DFT results

| formula | space group | system | experiment | functional | remark | result |
|---|---|---|---|---|---|---|
| monoclinic In3Ga3Al2N8 | Pm | neutral In on the Ga site (site 3 of 3), 32-atom cell, μ_i = μ_i(pure element) | - | DFT (r2SCAN) | - | formation energy 1.2 eV |
| tetragonal FeNi6Ge | P4/mmm | neutral Ni vacancy (next to 4 Fe and 8 Ni), 32 atoms per supercell | - | DFT (r2SCAN) | - | electronic density of states near the Fermi level (within about 0.4 eV) 0.585 states/eV per atom; spin polarization near the Fermi level -44.09 %; total spin moment m_s of the cell 24.44 μ_B; largest on-site spin moment 3.274 μ_B |
| tetragonal Ag2InGaTe4 | I-42m | (1 0 0) surface, 6.3 Å thick film | - | r²SCAN+D3(BJ)-ATM | - | E_vac − E_VBM 5.0 eV |
| LiAgMn2TiSe6 | P312 | - | - | DFT-PBEsol | - | calculated band-gap energy 0.0 eV |
| tetragonal CaNi2Ga2 | P4/nmm | - | - | DFT-PBEsol | - | volume per atom 16 A^3/atom |
| monoclinic FrAg2CuSe2 | C2/m | Pb atom occupying an Ag lattice site, sublattice concentration 1/8 | - | DFT-PBEsol | doubtful: the moment doesn't fit the electron count, so bands are partly filled on this k-mesh | total spin moment m_s of the cell 0.553 μ_B; largest on-site spin moment 0.132 μ_B |
| trigonal Cs2KI3 | P-3m1 | (10-10) surface, 13.6 Å thick film | - | HSE12 | - | EA 1.9 eV |
| orthorhombic thallium(III) oxychloride | Pmmn | isolated sheet, 3 ML | - | HSE06+D3 | - | calculated lowest direct bandgap 2.450 eV |
| hexagonal Ru4Rh3Ni | P-6m2 | (11-20) surface, 5.4 Å thick film | - | DFT-PBEsol | - | specific surface energy 3.3 J/m² |
| monoclinic Ag4CdGe2S7 | Cc | Sn atom occupying a S lattice site (site 7 of 7), sublattice concentration 1/14 | - | DFT (r2SCAN) | - | substitutional energy 2.0 eV |
| tetragonal YPd5Ga | P4/mmm | Sn atom occupying a Ga lattice site, sublattice concentration 1/4 | - | DFT (r2SCAN) | - | cell parameter a 4.098 Å; lattice parameter c 7.145 Å; mean dopant–neighbour distance over the 8 closest atoms 2.609 Å; change in cell volume per atom 1.762 % |
| hexagonal dimagnesium germanide | P-62m | - | Mg2Ge (cubic, Fm-3m): formation enthalpy -115.2 kJ/mol (298 K) | MS-B86bl | doubtful: it includes the strain energy of another functional's geometry | ΔH_f -0.2 eV atom⁻¹ |